[our DFT code (PBE)] Ir/Si(110) interface with an interlayer of 3 atomic layers of ZnS: electron barrier height = 0.684 eV, common logarithm of the midgap density of states (DOS) = 12.54 per eV and cm², ideal work of separation = 1.02 J m⁻²
[our DFT code (LDA)] Ca/Ge(110) interface with an interlayer of 1 atomic layers of BeTe: electron barrier height = 0.554 eV, ideal work of separation = 1.74 J m⁻², pinning parameter S = 0.12
[VASP (PBE)] NiSi2–Si junction (type A, Pt layer first, Sb fraction 1/3 in atomic layer 0, doping density N = 2 × 10²⁰ cm⁻³): electron barrier height = 0.176 eV, Fermi-level depth (in the slab's own bands) = 0.00 eV, log10 of the p-type specific contact resistance = -8.41 Ω cm²
[our DFT code (LDA)] Pt overlayer separated from the (110) face of GaP by 2 silicon planes: electron barrier height = 1.50 eV, common logarithm of the midgap density of states (DOS) = 13.85 per eV and cm², ideal work of separation = 2.73 J m⁻²
[our DFT code (PBE)] Y3Si5 on Si, La first, doped to 2 × 10²⁰ cm⁻³: electron barrier height = 0.237 eV, ideal work of separation = 2.76 J m⁻², Fermi-level depth (in the slab's own bands) = 0.00 eV, log10 of the p-type specific contact resistance = -8.54 Ω cm²
[VASP (PBE)] Zr3Si5/Si interface with 1/3 ML Ga in plane 1 and a doping concentration of 2.5 × 10²⁰ cm⁻³: electron barrier height = 0.0469 eV, Fermi-level depth (in the slab's own bands) = 0.00 eV, log10 of the p-type specific contact resistance = -8.33 Ω cm²
[our DFT code (LDA)] Ti on AlP-capped GaP(110) (cap thickness: 1 atomic layers): electron barrier height = 1.60 eV, common logarithm of the midgap density of states (DOS) = 14.41 per eV and cm², ideal work of separation = 3.82 J m⁻²
[our DFT code (r2SCAN)] Ca3Si5/Si interface with 1/3 ML P in plane 2 and a doping concentration of 2.5 × 10²⁰ cm⁻³: electron barrier height = -0.0915 eV, Fermi-level depth (in the slab's own bands) = 0.091 eV, log₁₀ of the contact resistivity for n-type doping = -9.39 Ω cm², log10 of the p-type specific contact resistance = -7.68 Ω cm²
[our DFT code (PBE)] Ag/Si(110) interface with an interlayer of 3 atomic layers of AlAs: electron barrier height = 1.02 eV, ideal work of separation = 1.54 J m⁻², pinning parameter S = 0.029
[our DFT code (PBE)] CoSi2 on Si, type B, 1/3 P in plane 0, doped to 1.95 × 10²⁰ cm⁻³: electron barrier height = 0.422 eV, ideal work of separation = 2.44 J m⁻², Fermi-level depth (in the slab's own bands) = 0.00 eV, log10 of the p-type specific contact resistance = -8.83 Ω cm²
[our DFT code (PBE)] Ag on AlP-capped GaP(110) (cap thickness: 2 atomic layers): electron barrier height = 1.75 eV, common logarithm of the midgap density of states (DOS) = 13.49 per eV and cm², ideal work of separation = 1.43 J m⁻², pinning parameter S = 0.11
[our DFT code (PBE)] Ir/Si(110) with an interlayer of P: electron barrier height = 1.16 eV, common logarithm of the midgap density of states (DOS) = 14.47 per eV and cm², ideal work of separation = 2.64 J m⁻²